Simulation summary

## Hf2ZrTiO8 [Cmm2], -3% uniaxial strain along [100]
GGA-PBE results
atomic volume: 12.0 Å³/atom

## ordered Sn₀.₅Si₀.₅O₂ [F4̄3m]
B3LYP results
calculated band gap Eg: 4.85 eV